Calculated properties

- amorphous Al2O3 capped with amorphous HfO2, interstitial H (charge -1; 2.3 Å into the amorphous HfO2 from the interface; nearest its centre are H at 0.0 Å, Hf at 2.0 Å and Hf at 2.0 Å) in a stack: PBEsol on HSE06 geometries (remark: atoms' shifts narrowly missed their lab check; one small model of the interface) defect-induced initial-state ΔEB(O 1s) for one atom at a distance of 2.7 Å from the defect center -0.17 eV, defect-induced initial-state ΔEB(O 1s) for one atom at a distance of 2.8 Å from the defect center -0.16 eV, defect-induced initial-state ΔEB(Hf 4f) for one atom at a distance of 3.1 Å from the defect center -0.19 eV, defect-induced initial-state ΔEB(Hf 4f) for one atom at a distance of 3.3 Å from the defect center -0.13 eV, defect-induced initial-state ΔEB(O 1s) for one atom at a distance of 3.5 Å from the defect center -0.12 eV, change in O 1s binding energy on introducing the defect (initial-state model, single atom, lower in value of 2 kinds of site 3.6 Å from the defect centre) -0.38 eV
- amorphous Al2O3 on amorphous In3GaZn2O8, interstitial H (charge +1; 3.6 Å into the amorphous Al2O3 from the interface; nearest its centre are H at 0.0 Å, O at 1.0 Å and O at 2.1 Å) in a stack: PBEsol on HSE06 geometries (remark: atoms' shifts narrowly missed their lab check; one small model of the interface; includes a wider rearrangement of the stack) defect-induced initial-state ΔEB(O 1s) for one atom at a distance of 1.0 Å from the defect center 2.79 eV, defect-induced initial-state ΔEB(O 1s) for one atom at a distance of 2.1 Å from the defect center 0.33 eV, defect-induced initial-state ΔEB(O 1s) for one atom at a distance of 2.2 Å from the defect center 0.34 eV, change in Al 2p binding energy on introducing the defect (initial-state model, single atom, lower in value of 2 kinds of site 2.3 Å from the defect centre) 0.70 eV, initial-state contribution to the defect-induced Al 2p binding-energy shift ΔEB of an individual atom 2.3 Å from the defect center (algebraically higher of 2 distinct shifts at that distance) 0.83 eV, defect-induced initial-state ΔEB(Al 2p) for one atom at a distance of 2.4 Å from the defect center 0.80 eV